In2Ga3AlSb6 (P-4m2) by HSE06 -> E_f -0.2 eV per atom
Ta5Rh4Pt (P4/mmm) by HISS -> DOS within ~0.2 eV of E_F 0.586 states/eV per atom